Calculated properties

formula & symmetry & functional & remark & net spin moment [μ_B/atom] \\
\hline
Li$_{2}$Pt$_{2}$H$_{5}$ & Imma, #74 & r2SCANh & - & 0.0 \\
SrNi$_{2}$Ge$_{2}$ & I4/mmm, #139 & r²SCAN & - & 0.0 \\
Cu$_{2}$V$_{2}$O$_{7}$ (copper divanadate) & Fdd2, #43 & r²SCAN & - & 0.0 \\
Sc$_{6}$Ni$_{2}$Si & Immm, #71 & r²SCAN & - & 0.0 \\
La$_{5}$Mo$_{4}$O$_{16}$ & P1, #1 & r2SCAN+U & - & 0.1 \\
AgAlGeTe4 & I-4 & r²SCAN & - & 0.0 \\
Ho$_{5}$Ni$_{19}$P$_{12}$ & P-62m, #189 & r²SCAN & 4f moments left out & 0.0 \\
Ba3SrSb2O9 & P-1 & r²SCAN & - & 0.0 \\
Er$_{3}$GaS$_{6}$ & Cmc2$_{1}$, #36 & HSE06 & 4f moments left out & 0.0 \\
Mn$_{23}$C$_{6}$ & Fm-3m, #225 & r²SCAN & the magnetic order is undecided & 0.3 \\
CaLa12Ni6 & Im-3 & r²SCAN & the magnetic order is undecided & 0.1 \\
ABW-type RbAlSiO$_{4}$ & - & r²SCAN & - & 0.0 \\